When Ca3LaMn2Ir2O12 (P1) is calculated with r2SCAN+U, the formation energy is -2.35 eV/atom.